First-principles data

In5P3S3 (No. 25) by HSE => calculated smallest direct gap 1.73 eV, calculated band-gap energy (incl. SOC) 1.73 eV
ordered Hf0.75Ti0.25O2 (No. 2) by HSE => calculated smallest direct gap 4.66 eV, calculated band-gap energy (incl. SOC) 4.59 eV
CdTeI (C2/m) by HSE => calculated smallest direct gap 2.07 eV, calculated band-gap energy (incl. SOC) 1.73 eV
LuBi3O6 (No. 148) by HSE => calculated smallest direct gap 3.58 eV, calculated band-gap energy (incl. SOC) 3.17 eV
ordered Mg0.5Zn0.5S (No. 122) by HSE => calculated smallest direct gap 3.94 eV
AsTeSe2 (No. 15) by HSE => calculated smallest direct gap 1.72 eV
ordered GeTe0.8Se0.2 (No. 139) by HSE => calculated smallest direct gap 0.36 eV, calculated band-gap energy (incl. SOC) 0.21 eV
SeO2 (No. 135) by HSE => calculated smallest direct gap 5.34 eV, calculated band-gap energy (incl. SOC) 5.05 eV
BiGeTe3 (No. 162) by HSE => calculated smallest direct gap 0.83 eV
K2Ca(SeO3)2 (No. 166) by HSE => calculated smallest direct gap 5.85 eV, calculated band-gap energy (incl. SOC) 5.79 eV
SrP3 (C2/m) by HSE => calculated smallest direct gap 0.92 eV, calculated band-gap energy (incl. SOC) 0.92 eV